compound, case, expt., method, remark, maximum zone-center phonon frequency (no LO-TO splitting) [cm⁻¹]
GeSSe, "isolated sheet, biaxial in-plane strain ε = -1%", -, MACE-MPA-0 (machine-learned potential), without LO-TO splitting, 311
413 MAX phase Ti4AlN3, -, "highest zone-centre phonon 596 cm⁻¹ (highest Raman-active mode, E1g, Raman spectroscopy)", DFT-PBEsol, without LO-TO splitting, 624